The reaction [C5H13O2Si]* + HfCl4 → Cl* + [C5H13O2Si]HfCl3* at a full inhibitor layer of trimethoxy(propyl)silane (bound by Si(nPr)(OMe)3 + H* → SiC5H13O2* + CH4O; 2.3 per nm²) on hydroxylated m-ZrO2(-111), bridging OH coverage 4.5 nm⁻² (1.33 nm² supercell) was studied in rev-vdW-DF2//r2SCAN+rVV10 (remark: not checked against measurements; from a constrained structure, not a true saddle; the constraint may raise the top), where its transition-state level, with the zero of energy at the separated reactants equals 0.97 eV and its reaction barrier from the adsorbed state equals 1.30 eV.